Calculations on tin on the zinc site near the interface of a-Al2O3 on a-InGaZn4O7 (distance to interface 2 = 2.7 Å, in a-InGaZn4O7, O coordination number 4) with TASK (remark: one site in one model; one charge is only metastable; the glass itself may hold the carrier; the same calculation in HSE06 missed its lab check) yield a (+2/+1) charge transition level above the a-InGaZn4O7 VBM of 2.31 eV.
Calculations on oxygen-vacancy–nitrogen complex near the interface of an amorphous HfO2 film on amorphous InGaZn4O7 (1.0 Å deep in a-HfO2, measured from interface 1) with r2SCAN meta-GGA (remark: one site in one model; a metastable level in HSE06; a nearby site is lower; a lower state of another sort isn't counted; includes a wider rearrangement of the stack; the same calculation in HSE06 missed its lab check) yield a (+4/+3) charge transition level above the a-InGaZn4O7 VBM of 0.27 eV.